Computed values

With r2SCAN+U, we obtain for Ca₁₆GeV₁₅O₄₈ (P1̄, triclinic) an incompressibility of 191 GPa. Calculations on Ca₅ZnO₆ (C2/m, monoclinic) with DFT (r2SCAN) yield an incompressibility of 124 GPa. Calculations on InV₃O₉ (C2/c, monoclinic) with r2SCAN+rVV10 yield an incompressibility of 32 GPa. Calculations on B2 ScMg with DFT (r2SCAN) yield an incompressibility of 52 GPa. With DFT (r2SCAN), we obtain for Hf₂Ti₃C₄ (C2/m, monoclinic) an incompressibility of 204 GPa. Calculations on NaCaAlF₆ (P3̄1c, trigonal) with DFT (r2SCAN) yield an incompressibility of 71 GPa. With DFT (r2SCAN), we obtain for Ca₂Al₃Ge (Cm, monoclinic) an incompressibility of 56 GPa. Calculations on PrNiGe (I4₁md, tetragonal) with DFT (r2SCAN) yield an incompressibility of 99 GPa. With DFT (r2SCAN), we obtain for Ti5Al2C3 (R-3m) an incompressibility of 159 GPa. With DFT (r2SCAN), we obtain for Sr₈Ca₁₈HgO₂₇ (R3̄m, rhombohedral) an incompressibility of 109 GPa. With DFT (r2SCAN), we obtain for Ru3Pt (Pm-3m) an incompressibility of 323 GPa. Calculations on Sr₉Sn₃O₂ (P4/mmm, tetragonal) with r2SCAN+rVV10 yield an incompressibility of 39 GPa. Calculations on YMgSn₂ (I4̄2m, tetragonal) with DFT (r2SCAN) yield an incompressibility of 63 GPa. Calculations on BiGa₂Se₄ (P4/nnc, tetragonal) with r2SCAN+rVV10 yield an incompressibility of 26 GPa. Calculations on MgCoAs₂O₇ (P1, triclinic) with r2SCAN+U yield an incompressibility of 111 GPa. With r2SCAN+rVV10, we obtain for Cu₂GaTe₃ (Imm2, orthorhombic) an incompressibility of 60 GPa. Calculations on NaInSe₂ (R3̄m, rhombohedral) with r2SCAN+rVV10 yield an incompressibility of 46 GPa. Calculations on CaAu3Sn2 (C2/m) with DFT (r2SCAN) yield an incompressibility of 78 GPa. With DFT (PBEsol), we obtain for ZrHg₃ (Pm3̄m, cubic) an incompressibility of 103 GPa. With DFT (r2SCAN), we obtain for AgCdGaTe3 (C2221) an incompressibility of 44 GPa. With DFT (r2SCAN), we obtain for SrNi2As2 (I4/mmm) an incompressibility of 66 GPa. With DFT (r2SCAN), we obtain for TaNi₃Pt₄ (I4/mmm, tetragonal) an incompressibility of 238 GPa. Calculations on NbGaGe (Fdd2) with r2SCAN+rVV10 yield an incompressibility of 152 GPa. Calculations on YSe₃ (Cmcm, orthorhombic) with r2SCAN+D4 yield an incompressibility of 53 GPa. With DFT (r2SCAN), we obtain for FePS (P2₁/c, monoclinic) an incompressibility of 170 GPa. With r2SCAN+U, we obtain for SrCu₄F₁₂ (C2/m, monoclinic) an incompressibility of 42 GPa. Calculations on Sr₂InF₇ (P2₁/c, monoclinic) with DFT (r2SCAN) yield an incompressibility of 74 GPa. With r2SCAN+rVV10, we obtain for La₂ReO₅ (I4/m, tetragonal) an incompressibility of 149 GPa. Calculations on P₄S₆ (P2₁/m, monoclinic) with r2SCAN+rVV10 yield an incompressibility of 12 GPa. With DFT (r2SCAN), we obtain for CdZr(AsO4)2 (C2/m) an incompressibility of 62 GPa.